GGA-PBE run on B1 Er1 Mn2 Si1 (Cmcm) finished: cell volume per atom = 14.0 A^3/atom